Q: What does HSE06 give for B on Al's site next to Hf on Al's site in wurtzite AlN (space group P63mc) (charge 0, spin 1/2, about C1 symmetry, nucleus: N with 1 B at 1.58 Å, 2 Al at 1.94 to 1.95 Å and 1 Hf at 2.09 Å, 2.09 Å from the atom with the most spin)?
A: The smallest-magnitude principal value of the ¹⁴N hyperfine tensor is 16.2 MHz, the ¹⁴N HFC principal value A_ii (second largest in magnitude) is 16.6 MHz, the A(¹⁴N) principal value (largest in magnitude) is 21.7 MHz and the core-polarization correction to the ¹⁴N Fermi-contact hyperfine coupling is -0.60 MHz.

Q: What does HSE06 give for a S–vacancy defect pair (S_N–V_Ga) in gallium mononitride (charge 0, spin 1, about C1 symmetry, nucleus: N with 3 Ga at 1.93 to 1.94 Å, with the most spin, mean of 2 alike)?
A: The smallest-magnitude principal value of the ¹⁴N hyperfine tensor is -0.64 MHz, the ¹⁴N HFC principal value A_ii (second largest in magnitude) is -0.82 MHz, the A(¹⁴N) principal value (largest in magnitude) is 57.6 MHz and the core-polarization correction to the ¹⁴N Fermi-contact hyperfine coupling is -19.9 MHz.